Simulation summary

cyclo[CH(SiH3)CHCHCHCH] adsorbed on Ni/Si-terminated NiSi(111) by rev-vdW-DF2 → shortest interfacial C–Si bond, adsorbate C to surface Si 1.90 Å, shortest interfacial C–Ni bond, adsorbate C to surface Ni 2.13 Å, internal Si-H bond length of the adsorbate 1.49 Å, internal Si-C bond length of the adsorbate 1.91 Å, longest C-C bond length in the adsorbate 1.55 Å